Calculated properties

Task: estimate the DFT (r2SCAN) result for CrFe$_4$Rh intermetallic (F$\bar{4}$3m).
Answer: lattice parameter along the a axis 6.784 angstrom

Task: estimate the DFT (r2SCAN) result for WMoRu$_5$Co intermetallic (Amm2).
Answer: lattice parameter along the a axis 4.286 angstrom, cell parameter along the b axis 5.418 angstrom and unit-cell parameter c 9.370 angstrom